{"formula": "ordered Mg₀.₂₅Cd₀.₂₅Zn₀.₅S", "sg": "I4̄2m, no. 121", "xc": "r2SCAN+rVV10", "density [g/cm³]": 3.83, "energy above competing phases [meV/atom]": 32, "cohesive energy [eV/atom]": 3.43}
{"formula": "TbMn₄Al₈", "sg": "I4/mmm, no. 139", "xc": "r2SCAN meta-GGA", "density [g/cm³]": 4.90, "energy above competing phases [meV/atom]": -10, "states at Fermi level [per eV per atom]": 0.30}
{"formula": "ScSbO₄", "sg": "Cmmm, no. 65", "xc": "r2SCAN+rVV10", "density [g/cm³]": 5.42, "energy above competing phases [meV/atom]": -78, "cohesive energy [eV/atom]": 5.69}
{"formula": "Pd₆Si", "sg": "Cmcm, no. 63", "xc": "r2SCAN meta-GGA", "density [g/cm³]": 10.71, "energy above competing phases [meV/atom]": 44, "cohesive energy [eV/atom]": 4.49, "states at Fermi level [per eV per atom]": 0.45}
{"formula": "Sc₂PbP", "sg": "R3̄m, no. 166", "xc": "r2SCAN meta-GGA", "density [g/cm³]": 6.12, "energy above competing phases [meV/atom]": -7, "cohesive energy [eV/atom]": 4.69, "states at Fermi level [per eV per atom]": 0.36}
{"formula": "La₃Pd₅", "sg": "Cmcm, no. 63", "xc": "r2SCAN meta-GGA", "density [g/cm³]": 8.90, "energy above competing phases [meV/atom]": 40, "cohesive energy [eV/atom]": 4.88, "states at Fermi level [per eV per atom]": 0.45}
{"formula": "BaZnIn₆", "sg": "P4/mmm, no. 123", "xc": "r2SCAN meta-GGA", "density [g/cm³]": 6.69, "energy above competing phases [meV/atom]": 7, "cohesive energy [eV/atom]": 2.56, "states at Fermi level [per eV per atom]": 0.28}
{"formula": "GaAl₂Te₃", "sg": "C2/m, no. 12", "xc": "r2SCAN+rVV10", "density [g/cm³]": 4.50, "energy above competing phases [meV/atom]": 0, "cohesive energy [eV/atom]": 3.45}